Computed values

## SiOCH model surface of methylated a-SiO2 (2.8 Si-CH3/nm², 1.4 OH/nm²), RuO4 adsorbed on a full inhibitor layer of methanesulfonic acid (bound by MeSO3H + OH* → CH3SO3* + H2O; 0.7 per nm²), in-plane cell area 1.45 nm²
optB88-vdW//r²SCAN+rVV10 results
remark: not checked against measurements; one patch of a glass that a learned potential made; the slab may have a lower form
adsorption energy for molecular (undissociated) adsorption, negative if favourable: -0.61 eV